First-principles data

crystal	space group	case	functional	remark	result
α-cristobalite SiO2(101) surface with 4.9 single silanol groups per nm²	-	band of the Hf-O stretch of OH bonded to Hf (mixed with the bend of OH bonded to Hf and Si; the 2nd highest in wavenumber of 3 such; one mode per cell) at the reacting site after the step O-Hf(C5H5)(OH)2* + H2O → O-Hf(OH)3* + CpH (earlier: HfCp(NMe2)3 binds at O-H and loses NMe2 as HNMe2, then H2O replaces the grafted group's NMe2 with OH, releasing HNMe2 (twice)), 1.6 nm² cell	rev-vdW-DF2	such values missed their lab check in r2SCAN+rVV10; the product may have lower forms; less sure, as it couples to atoms that were held	harmonic vibrational wavenumber ν̃ 607 cm^-1
a Ge vacancy near the interface of SiO2 on Si0.5Ge0.5(001) strained to Si	-	9.1 Å into the Si0.5Ge0.5 from interface 2, at a site bonded to 2 Ge + 2 Si	TASK	one site in one model; one charge is only metastable; a nearby site is lower; a lower state of another sort isn't counted; not converged with the cell's size; the same calculation in HSE06 missed its lab check	thermodynamic charge-state transition energy (-2/-3) from the valence band top of Si0.5Ge0.5 1.13 eV
CH3CH2O adsorbed on Mo(110) precovered with 1.7 PhEt per nm²	-	1.75 nm² cell, PhEt: ethylbenzene	optB88-vdW//rev-vdW-DF2	the same calculation in rev-vdW-DF2 missed its lab check on clean surfaces; the search may have missed a lower arrangement of the layer; the clean surface's cell may differ in width	coverage-induced change in adsorption energy from the clean surface (positive if weaker) 0.15 eV
hydrolysis of the Si-Si bond in SiF3-SiH(SiH3)2 (a cluster model of silicon) in aqueous solution	-	3 further explicit waters, in pure water, associative path	ωB97M-V/C-PCM//B3LYP-D4	this method missed its lab check	G(INT3, adduct) − G(separated reactants) at 25 °C 21.6 kJ/mol; Gibbs energy of the fourth transition state relative to the separated reactants (Si-Si breaks and 2 H transfers, 25 °C) 94.6 kJ/mol; Gibbs free energy of the product complex relative to the separated reactants at 25 °C -73.1 kJ/mol
interstitial C at the (101) twin boundary in C54 TiSi2	-	1.24 solute atoms per nm², with a the shortest axis and c the longest	LAK + Landauer transport	the same calculation in r2SCAN missed its lab check on pure metals' clean boundaries; may not be converged	increase in resistance-area product over the clean boundary 0.191 fΩ m²; specific resistance 1.16 fΩ m²; mean electron reflection probability 42.8 %; specific Landauer conductance (per unit area) 0.3701 ×10¹⁵ S/m²
HF-assisted H2O2 oxidation of the Si–H bond in Si(SiH3)(OH)2-H in water (Si cluster model)	-	3 further explicit waters, etchant at 1 mol/L, its parts already together, multistep oxidation	ωB97M-V/SMD//B3LYP-D4	this method missed its lab check; the change with temperature is unreliable; probably too high, as this functional overestimates saddles with a long O-O bond	ΔG‡ at 80 °C (maximum rise in G from the reactants or any prior minimum) 126.7 kJ/mol; log10 of the Eyring rate constant per bond (s⁻¹) at 80 °C and 1 M preassociated etchant -5.9
Si2N2O	Cmc21	Cr on Si's site, charge -1, spin 3/2, about C1 symmetry, nucleus: Si with 1 O at 1.63 Å and 3 N at 1.68 to 1.73 Å, 3.08 Å from the atom with the most spin	HSE06	the isotropic part lacks core polarization	²⁹Si principal hyperfine coupling constant (smallest in magnitude) -5.10 MHz; ²⁹Si A-tensor principal component of second-largest magnitude -5.51 MHz; largest-magnitude principal component of A(²⁹Si) -7.63 MHz
alpha-aluminum(III) oxide	#167	complex of an O self-interstitial and La substituting for Al, in its lowest form at each charge	HSE06	not checked against measurements	ε(0/-2) − E_VBM at ΔV/V = -1.5% (hydrostatic) 4.318 eV; ε(0/-2) − E_VBM at ΔV/V = +1.5% (hydrostatic) 4.265 eV; (0/-2) charge transition level above the VBM at -2% biaxial strain in the (001) plane 4.256 eV; (0/-2) charge transition level above the VBM at +2% biaxial strain in the (001) plane 4.061 eV; CTL (0/-2) from the valence band edge at -1% strain, [100] uniaxial loading, most favourable orientation 4.309 eV; CTL (0/-2) from the valence band edge at +1% strain, [100] uniaxial loading, most favourable orientation 4.263 eV
aqueous cleavage of the Si-Si bond of SiF2-Si on an edge of a ten-atom silicon cage capped with H, as on a (100) face (a cluster model of silicon), by HF2⁻ with NH4⁺	-	3 further explicit waters, etchant at 1 mol/L, its parts already together, associative path	LC-ωPBE-D3(BJ)/SMD//B3LYP-D4	this method missed its lab check; the change with temperature is unreliable	log10 of the Eyring rate constant per bond (s⁻¹) at 80 °C and 1 M preassociated etchant 0.1
a-GaZnO (Ga:Zn = 2:1)	-	O atom (bonded to 2 Ga and 1 Zn; 2.20 Å from the defect) at an O vacancy (charge 0; the missing O was bonded to 2 Ga and 1 Zn; nearest metals Ga at 1.6 Å, Zn at 1.8 Å, Ga at 2.3 Å, Ga at 2.5 Å and Zn at 3.4 Å)	r2SCAN	not checked against measurements; a learned potential made the glass; with the core hole its sign may differ	initial-state O 1s core-level shift (CLS) from the mean O binding energy in the defect-free film 0.03 eV; O 1s binding energy shift in the initial-state approximation, relative to the same atom without the defect 0.65 eV
polar Pca2₁ Hf0.5Zr0.5O2 containing K on 6.25% of cation sites together with compensating O-site vacancies on 4.69% of O sites	-	stress-free, one quasi-random Hf15Zr15K2O61 cell, single domain, axis 1 the long one and 3 along the polarization as counted from fluorite	r2SCAN	not checked against measurements; a more distorted form of the stress-free polar phase is lower	piezoelectric stress coefficient e33 -0.98 C m⁻²; piezoelectric stress coefficient e31 -1.40 C m⁻²; piezoelectric stress coefficient e32 -1.63 C m⁻²; piezoelectric stress coefficient e15 -0.25 C m⁻²; piezoelectric stress coefficient e24 0.47 C m⁻²
one oxygen atom introduced into the amorphous W2N structure	-	in one cell, at the most stable site, with nearby atoms W 2.03, W 2.03, W 2.10, W 2.35 Å away, without zero-point energy	PBEsol on rescaled r2SCAN geometries	not checked against measurements; a cell of the glass isn't fully settled; a most stable site has a host atom moved to another place, and a lower one may have been missed; a learned potential made the glass	solution energy per atom at the most stable site relative to triplet O2 gas -3.06 eV